Simulation summary

With r²SCAN+rVV10, we obtain for Cs4K2BiP in P-6m2, No. 187 a mean Bader charge (Cs) of 0.61 e, a mean Bader charge (K) of 0.70 e, a mean Bader charge (Bi) of -1.88 e and a mean Bader charge (P) of -1.96 e.
With r2SCAN meta-GGA, we obtain for YZrSn in P4/nmm, No. 129 a mean Bader charge (Y) of 1.58 e, a mean Bader charge (Zr) of 0.52 e and a mean Bader charge (Sn) of -2.09 e.
Calculations on ordered Cs1.5K0.5MgCl4 in P-3m1, No. 164 with r²SCAN+rVV10 yield a mean Bader charge (Cs) of 0.89 e, a mean Bader charge (K) of 0.84 e, a mean Bader charge (Mg) of 1.72 e and a mean Bader charge (Cl) of -0.87 e.
With r²SCAN+U+rVV10, we obtain for CdI2-type CoBr2 a mean Bader charge (Co) of 1.13 e and a mean Bader charge (Br) of -0.57 e.
With r2SCAN meta-GGA, we obtain for Sr2Au5Ge3 in Ibam a mean Bader charge (Sr) of 1.47 e, a mean Bader charge (Au) of -0.69 e and a mean Bader charge (Ge) of 0.18 e.
With r²SCAN+rVV10, we obtain for GdH2Cl in R-3m, No. 166 a mean Bader charge (Gd) of 1.92 e, a mean Bader charge (H) of -0.61 e and a mean Bader charge (Cl) of -0.70 e.
With r2SCAN meta-GGA, we obtain for Y2In3Ga2 in Cmmm, No. 65 a mean Bader charge (Y) of 1.56 e, a mean Bader charge (In) of -0.33 e and a mean Bader charge (Ga) of -1.07 e.
With r²SCAN+rVV10, we obtain for C16H13BrO2 in P21, No. 4 a mean Bader charge (C) of 0.10 e, a mean Bader charge (H) of 0.07 e, a mean Bader charge (O) of -1.18 e and a mean Bader charge (Br) of -0.08 e.
Calculations on Na2ZnRh2O6 in C2/m, No. 12 with r2SCAN meta-GGA yield a mean Bader charge (Na) of 0.88 e, a mean Bader charge (Zn) of 1.35 e, a mean Bader charge (Rh) of 1.58 e and a mean Bader charge (O) of -1.04 e.
With r2SCAN meta-GGA, we obtain for CaGe(SO4)3 in R3c, No. 161 a mean Bader charge (Ca) of 1.72 e, a mean Bader charge (Ge) of 2.67 e, a mean Bader charge (S) of 4.11 e and a mean Bader charge (O) of -1.39 e.
With r2SCAN meta-GGA, we obtain for Rb3Sm2YO6 in C2/m, No. 12 a mean Bader charge (Rb) of 0.80 e, a mean Bader charge (Sm) of 2.11 e, a mean Bader charge (Y) of 2.17 e and a mean Bader charge (O) of -1.47 e.
With r2SCAN meta-GGA, we obtain for NbCrSi in Pnma, No. 62 a mean Bader charge (Nb) of 0.95 e, a mean Bader charge (Cr) of 0.40 e and a mean Bader charge (Si) of -1.35 e.
With r²SCAN+U, we obtain for Ca2BiMnO6 in Cmc21 a mean Bader charge (Ca) of 1.62 e, a mean Bader charge (Bi) of 1.90 e, a mean Bader charge (Mn) of 1.95 e and a mean Bader charge (O) of -1.18 e.
Calculations on HfTa3Mn8 in P3m1, No. 156 with r2SCAN meta-GGA yield a mean Bader charge (Hf) of 1.33 e, a mean Bader charge (Ta) of 0.55 e and a mean Bader charge (Mn) of -0.37 e.
With r2SCAN meta-GGA, we obtain for Sc2Pd3Si4 in Cmce, No. 64 a mean Bader charge (Sc) of 1.55 e, a mean Bader charge (Pd) of -1.02 e and a mean Bader charge (Si) of -0.01 e.
With r²SCAN+rVV10, we obtain for C13H16N4O4S in P-1, No. 2 a mean Bader charge (C) of 0.28 e, a mean Bader charge (H) of 0.22 e, a mean Bader charge (O) of -0.87 e, a mean Bader charge (N) of -0.90 e and a mean Bader charge (S) of -0.14 e.
With r2SCAN meta-GGA, we obtain for ScZrIrCu in F-43m, No. 216 a mean Bader charge (Sc) of 1.59 e, a mean Bader charge (Zr) of 1.58 e, a mean Bader charge (Ir) of -2.36 e and a mean Bader charge (Cu) of -0.82 e.
Calculations on Ag3CdCl8 in C2/m, No. 12 with r²SCAN+rVV10 yield a mean Bader charge (Ag) of 0.84 e, a mean Bader charge (Cd) of 1.21 e and a mean Bader charge (Cl) of -0.46 e.
With r2SCAN meta-GGA, we obtain for Ca3Au4In2Ga2 in P-3m1, No. 164 a mean Bader charge (Ca) of 1.42 e, a mean Bader charge (Au) of -1.25 e, a mean Bader charge (In) of 0.41 e and a mean Bader charge (Ga) of -0.03 e.
With r2SCAN meta-GGA, we obtain for BaRuV2O8 in C2/m, No. 12 a mean Bader charge (Ba) of 1.70 e, a mean Bader charge (Ru) of 2.05 e, a mean Bader charge (V) of 2.24 e and a mean Bader charge (O) of -1.03 e.
Calculations on RbTlFe2Cl8 in C2/m, No. 12 with r²SCAN+U+rVV10 yield a mean Bader charge (Rb) of 0.89 e, a mean Bader charge (Tl) of 0.81 e, a mean Bader charge (Fe) of 1.62 e and a mean Bader charge (Cl) of -0.62 e.
With r²SCAN+U, we obtain for CoTa2O6 in P42/mnm, No. 136 a mean Bader charge (Co) of 1.47 e, a mean Bader charge (Ta) of 3.06 e and a mean Bader charge (O) of -1.27 e.
With r2SCAN meta-GGA, we obtain for YMgRh4In2 in P4/mmm, No. 123 a mean Bader charge (Y) of 1.64 e, a mean Bader charge (Mg) of 1.60 e, a mean Bader charge (Rh) of -1.03 e and a mean Bader charge (In) of 0.43 e.
With r2SCAN meta-GGA, we obtain for Li2PtCl6 in Pnnm, No. 58 a mean Bader charge (Li) of 0.91 e, a mean Bader charge (Pt) of 1.09 e and a mean Bader charge (Cl) of -0.49 e.
Calculations on Zn6InGa2 in P4/mmm, No. 123 with r2SCAN meta-GGA yield a mean Bader charge (Zn) of 0.01 e, a mean Bader charge (In) of 0.37 e and a mean Bader charge (Ga) of -0.21 e.
With r2SCAN meta-GGA, we obtain for Ta3Fe in Pm-3n, No. 223 a mean Bader charge (Ta) of 0.29 e and a mean Bader charge (Fe) of -0.88 e.
Calculations on Y3Al2Sn4 in C2/m, No. 12 with r2SCAN meta-GGA yield a mean Bader charge (Y) of 1.57 e, a mean Bader charge (Al) of 0.62 e and a mean Bader charge (Sn) of -1.49 e.
Calculations on Cs3In2PuBr9 in C2/m, No. 12 with r²SCAN+U yield a mean Bader charge (Cs) of 0.89 e, a mean Bader charge (In) of 0.93 e, a mean Bader charge (Pu) of 1.90 e and a mean Bader charge (Br) of -0.71 e.
Calculations on Zr2TiIr9 in P4/mmm, No. 123 with r2SCAN meta-GGA yield a mean Bader charge (Zr) of 1.85 e, a mean Bader charge (Ti) of 1.64 e and a mean Bader charge (Ir) of -0.59 e.
Calculations on V4CrFe in P4/mmm, No. 123 with r2SCAN meta-GGA yield a mean Bader charge (V) of 0.36 e, a mean Bader charge (Cr) of -0.49 e and a mean Bader charge (Fe) of -0.93 e.
With r2SCAN meta-GGA, we obtain for Co3Ge4 in Pnma, No. 62 a mean Bader charge (Co) of -0.14 e and a mean Bader charge (Ge) of 0.11 e.
With r²SCAN+rVV10, we obtain for NaAgS5 in P2/c, No. 13 a mean Bader charge (Na) of 0.86 e, a mean Bader charge (Ag) of 0.41 e and a mean Bader charge (S) of -0.25 e.